DFT results

- SnCd8Mg7Si16P32 (P2, #3): r2SCANh volume 21 Å3/atom
- AcOBr (P4/nmm, #129): r2SCAN+rVV10 bulk elastic modulus 63 GPa